First-principles data

Calculations on the (110) surface of Mg2Hf2Ti (I4/mmm) (6.4 Å film) with DFT-r2SCAN yield a workfunction of 3.72 eV. Calculations on a (110) film of Al4Ni3Ru2Ti (approximately 8 Å thick, with Ag on the outermost Al sites) with DFT-r2SCAN yield a workfunction of 4.64 eV. Calculations on a (10-10) film of In2La6Sb (thickness ≈ 8 Å, indices referred to the ordered cell, Al substituted for the outermost In) with vdW-DF3-opt2 yield a workfunction of 3.28 eV. Calculations on L12 Pd3V(111) surface (4.4-Å-thick slab) with DFT (LDA) (remark: doubtful) yield a workfunction of 5.33 eV. With DFT-HSE06, we obtain for IrRu3(11-20) surface (P-6m2) (5.4-Å-thick slab) a workfunction of 4.63 eV. Calculations on ZnCo2Hf2(100) surface (Immm) (8.0-Å-thick slab) with DFT-r2SCAN yield a workfunction of 4.37 eV. With DFT-r2SCAN, we obtain for In3Rh2Ir(010) surface (Cmmm) (6.6-Å-thick slab) a workfunction of 4.63 eV. Calculations on InRh2Ba(10-10) surface (R-3m) (4.0-Å-thick slab) with DFT (LDA) yield a workfunction of 2.88 eV. Calculations on the (11-20) surface of YScCS (R3m) (8.9 Å film) with DFT-PBEsol yield a workfunction of 3.31 eV. Calculations on Ti4HfC2N3(001) surface (C2/m) (14.5-Å-thick slab) with r²SCAN+SOC yield a workfunction of 3.74 eV. With DFT-PBEsol, we obtain for a (100) film of LaAg2Zn2 (about 8 Å thick (on the ordered crystal's own axes), with Cu for the outermost Ag) a workfunction of 3.52 eV. With DFT-r2SCAN, we obtain for the (10-10) surface of K2NaBi (P63/mmc) (14.8 Å film) a workfunction of 2.46 eV. With SOGGA, we obtain for a (001) film of MoV (≈12-Å-thick layer, film plane {100} in the underlying cubic frame, outermost Mo exchanged for Cr) (remark: doubtful) a workfunction of 3.78 eV. Calculations on ZrFe2SrO6(110) surface (Pmn2_1) (8.8-Å-thick slab) with optPBE-vdW (remark: not the ground state) yield a workfunction of 4.02 eV. Calculations on CoZrSi(001) surface (Pnma) (14.1-Å-thick slab) with DFT (LDA) yield a workfunction of 3.69 eV. Calculations on a (100) film of Rh5Nb (approximately 8 Å thick, with Mo on the outermost Nb sites) with rMS-RPBEl yield a workfunction of 4.73 eV. Calculations on the (10-10) surface of Pd6Ge2S (P-62m) (6.0 Å film) with DFT-HSE06 yield a workfunction of 4.75 eV. Calculations on a (001) film of Ga2La3Ge4 (thickness ≈ 8 Å, indices referred to the ordered cell, Sn substituted for the outermost Ga) with DFT-HSE06 (remark: doubtful) yield a workfunction of 3.81 eV. Calculations on IrSc2Mg(110) surface (P4/mmm) (13.2-Å-thick slab) with DFT-r2SCAN yield a workfunction of 3.57 eV. With r²SCAN+SOC, we obtain for PtRuP(110) surface (F-43m) (15.7-Å-thick slab) a workfunction of 4.88 eV. Calculations on Ru2Y4Mg3(110) surface (P2/m) (3.4-Å-thick slab) with AM05 yield a workfunction of 2.31 eV. With r²SCAN+SOC, we obtain for the (100) surface of Au2Ag3In2 (C2/m) (9.6 Å film) a workfunction of 4.20 eV. Calculations on MoNb6(100) surface (C2/m) (10.2-Å-thick slab) with r²SCAN+SOC yield a workfunction of 3.94 eV. With rMS-RPBEl, we obtain for PbRhZrLi(110) surface (F-43m) (11.5-Å-thick slab) a workfunction of 3.00 eV.